Computed values

- α-cristobalite SiO2(101) with 4.9 single silanols per nm², band of the Si-O stretch of OH bonded to Si (mixed with the bend of OH bonded to Si; motion of the slab's own bonds; the lower in wavenumber of 2 such; one mode per cell) at the reacting site after the step O-MoCl4* + N2H4 → O-MoCl3(NHNH2)* + HCl (earlier: MoCl5 binds at O-H and loses Cl as HCl), 1.6 nm² cell: GGA-PBEsol (remark: the product may have lower forms) bond length averaged over the stretching bonds 1.627 Å